Calculated properties

Compound  Space group  Case  Functional  Remark  Result
As5Te7I  P1  Si_As center (site 1 of 5), 1 of 10 replaced  vdW-DF-cx  -  energy of substitution 0.3 eV
SrCa3Zn2  P4mm  (110) surface, 5.3 Å film  HISS  doubtful: it includes the strain energy of another functional's geometry  surface energy 0.5 J/m^2
PdNi4Cu3  P2/c  Zn substituting for Cu (site 1 of 2), 1 in 12  DFT (r2SCAN)  -  cell parameter a 4.354 angstrom; length of lattice vector b 5.140 angstrom; c lattice constant 8.388 angstrom; average distance from the dopant site to its 12 nearest neighbors 2.548 angstrom; ΔV/V (per-atom volumes) 0.351 %
AuYO2  R-3m  -  hybrid DFT (HSE06)  -  theoretical widest band gap in the vicinity of the Fermi level 3.613 eV; theoretical gap between the highest occupied and lowest unoccupied levels 3.613 eV
Sn2S3Se  -  isolated sheet  DFT-PBEsol  -  E_vac − E_VBM 6.5 eV
Nb4Sr3O12  Im-3  -  HSEsol  -  density of electronic states g(E) within roughly 0.4 eV on either side of the Fermi level 0.149 states/eV per atom
Al3Ru4W  I4/mmm  V_W^0 center, simulation box of 32 atoms  DFT (r2SCAN)  -  density of electronic states g(E) within roughly 0.4 eV on either side of the Fermi level 0.615 states/eV per atom
Ru3TiSc2Si3  Amm2  -  MACE-MPA-0 (machine-learned potential)  -  cell volume per atom 15 Å^3/atom
Pd3Sb2  Ibam  (010) surface, 10.9 Å film  DFT-PBEsol  -  work function Φ 4.5 eV
Hf3Te2  I4/mmm  isolated sheet, 3L  rVV10  -  work function Φ 4.2 eV
HP-clinoenstatite magnesium metasilicate  -  Pb_Si center, 25% Pb-doped  hybrid DFT (HSE06)  -  cell parameter a 9.661 angstrom; length of lattice vector b 9.071 angstrom; c lattice constant 5.157 angstrom; average distance from the dopant site to its 4 nearest neighbors 2.034 angstrom; ΔV/V (per-atom volumes) 7.951 %
PdMoTiHf  P4mm  V_Mo^0 center, 32-atom simulation cell, with respect to the elemental phases  DFT (r2SCAN)  -  E_f 2.3 eV
(100) SnK2Br4 surface  C2/m  d_slab = 12.4 Å  hybrid DFT (HSE06)  -  E_vac − E_CBM 3.2 eV
Na2CrF4  P21/c  (010) surface, 9.4 Å film  DFT-PBEsol  -  largest on-site spin moment 3.159 Bohr magnetons
Ru2IrSi3  P4/mmm  (101) surface, 8.4 Å film  PET-OMat-S (machine-learned potential)  -  surface energy 1.7 J/m^2
BaNi2Si  -  (100) film, about 10 Å thick, with La for the outermost Ba  optPBE-vdW  -  density of electronic states g(E) within roughly 0.2 eV on either side of the Fermi level 0.782 states/eV per atom